First-principles data

With r²SCAN+rVV10, we obtain for H-passivated Ge(110) (one H per top Ge atom) in which 4.4 H/nm² have been swapped for Br (A = 1.36 nm² per surface cell) (remark: from a provisional projection) a mean ICOHP per Br–Ge bond, added Br with 1 Ge neighbours of -5.44 eV and a mean bromine–germanium bond order (ICOBI) for added bromine bound to 1 Ge of 0.88.